First-principles data

Mg2TiGeO6 (R3) / DFT-PBEsol / density 4.402 g/cc / average distance from each atom to its closest neighbor 1.903 angstrom / unit-cell parameter a 5.017 angstrom / lattice parameter c 13.76 angstrom / average distance from Ti to its 6 nearest neighbors 1.975 angstrom / average distance from Ge to its 6 nearest neighbors 1.923 angstrom
Hf2SnGeSi2N8 (#6) / DFT-PBEsol / density 6.258 g/cc / average distance from each atom to its closest neighbor 1.847 angstrom / unit-cell parameter a 8.176 angstrom / lattice parameter b 3.174 angstrom / lattice parameter c 8.321 angstrom / cell angle beta (conventional cell) 118.3 degrees
BeZn5 (#155) / DFT-PBEsol / density 7.117 g/cc / average distance from each atom to its closest neighbor 2.585 angstrom / unit-cell parameter a 4.494 angstrom / lattice parameter c 13.44 angstrom / average distance from Be to its 12 nearest neighbors 2.642 angstrom / average distance from Zn to its 12 nearest neighbors 2.646 angstrom
Al2CO (#160) / PBE+D3(BJ) / density 2.995 g/cc / average distance from each atom to its closest neighbor 1.913 angstrom / average distance from Al to its 4 nearest neighbors 1.951 angstrom; vs experiment: Al2CO (wurtzite type, P63mc): density = 3.09 g/cm³ (X-ray density, x-ray diffraction)
KH2OBr2Cl (Pc) / DFT-PBEsol / density 2.712 g/cc / average distance from each atom to its closest neighbor 1.813 angstrom / unit-cell parameter a 4.323 angstrom / lattice parameter b 9.522 angstrom / lattice parameter c 8.412 angstrom / cell angle beta (conventional cell) 116.8 degrees
K3Ag6Nb2PS12 (#23) / DFT-PBE / density 3.782 g/cc / average distance from each atom to its closest neighbor 2.431 angstrom / unit-cell parameter a 6.666 angstrom / lattice parameter b 9.016 angstrom / lattice parameter c 19.96 angstrom / average distance from P to its 4 nearest neighbors 2.073 angstrom
Si10C8SnGe (#1) / DFT-PBE / density 3.652 g/cc / average distance from each atom to its closest neighbor 1.867 angstrom / unit-cell parameter a 5.725 angstrom / lattice parameter b 5.726 angstrom / lattice parameter c 8.880 angstrom / average distance from Ge to its 3 nearest neighbors 2.019 angstrom
CdCuAl4O8 (#216) / DFT-PBEsol / density 4.843 g/cc / average distance from each atom to its closest neighbor 1.943 angstrom / unit-cell parameter a 8.266 angstrom / average distance from Cu to its 4 nearest neighbors 2.002 angstrom / average distance from Cd to its 4 nearest neighbors 2.069 angstrom
Pb2ZrTiO6 (P4/mmm) / DFT-PBE / density 7.945 g/cc / average distance from each atom to its closest neighbor 2.174 angstrom / unit-cell parameter a 5.749 angstrom / lattice parameter c 4.108 angstrom / average distance from Pb to its 12 nearest neighbors 2.885 angstrom
Rh3Co7Ru2 (P321) / DFT-PBEsol / density 10.95 g/cc / average distance from each atom to its closest neighbor 2.470 angstrom / unit-cell parameter a 4.455 angstrom / lattice parameter c 8.144 angstrom / average distance from Co to its 12 nearest neighbors 2.530 angstrom / average distance from Ru to its 12 nearest neighbors 2.549 angstrom
Cs2LiGaH5F (#8) / DFT-PBEsol / density 3.781 g/cc / average distance from each atom to its closest neighbor 1.970 angstrom / unit-cell parameter a 10.79 angstrom / lattice parameter b 6.092 angstrom / lattice parameter c 4.899 angstrom / cell angle beta (conventional cell) 90.04 degrees
YScIn2Al2N6 (#6) / DFT-PBEsol / density 6.177 g/cc / average distance from each atom to its closest neighbor 2.179 angstrom / average distance from Sc to its 6 nearest neighbors 2.242 angstrom / average distance from Y to its 6 nearest neighbors 2.310 angstrom